Simulation summary

trigonal BaSrZn6In (P3m1, trigonal) by LDA (remark: doubtful: the cell and its end members may not have kept one structure) -> energy of mixing ΔE_mix (reference states: Sr2Zn6In and Ba2Zn6In, both in space group P-3m1) 4.931 meV per atom